Calculations on a P_As center (next to 1 Ga and 3 In) in In5GaN4As2 [P1] (1 of 4 replaced) with DFT (PBEsol) yield a substitution energy E_sub of -0.3 eV.
Calculations on a Br_C center in rock salt HfC [Fm-3m] (1 of 16 replaced) with r²SCAN+SOC yield a substitution energy E_sub of 2.8 eV.
Calculations on a Sn_Zr center (site 1 of 4) in HfZr4TiN6 [P3m1] (1 of 16 replaced) with r2SCAN meta-GGA yield a substitution energy E_sub of 6.7 eV.
With BEEF-vdW, we obtain for Y substituting for Sc in Sc2RhGa8 [Cmmm] (1 in 6) (remark: doubtful: it includes the strain energy of another functional's geometry) a substitution energy E_sub of -0.2 eV.
With r2SCAN meta-GGA, we obtain for S substituting for Se in Pd3Se2 [R3] (1 in 14) a substitution energy E_sub of 0.1 eV.
Calculations on a Ca_In center in In2Ge2O7 [Fd-3m] (1 of 8 replaced) with MACE-MPA-0 (machine-learned potential) yield a substitution energy E_sub of -2.8 eV.
Calculations on a Ti_Hf center in HfCuAl2 [P4/mmm] (1 of 8 replaced) with r2SCAN meta-GGA yield a substitution energy E_sub of 0.0 eV.
Calculations on an As_Ge center in TiRuGe [Pnma] (1 of 8 replaced) with DFT (PBEsol) yield a substitution energy E_sub of -0.5 eV.